Simulation summary

| formula | symmetry | method | ρ_calc [g/cc] | energy relative to the most stable decomposition products [meV per atom] | atomization energy per atom [eV/atom] |
|---|---|---|---|---|---|
| Zn3BeSe4 | P-43m | r²SCAN | 5.09 | 17 | 3.15 |
| In2CdGeN4 | I-42m, no. 121 | r²SCAN | 6.83 | 13 | 3.70 |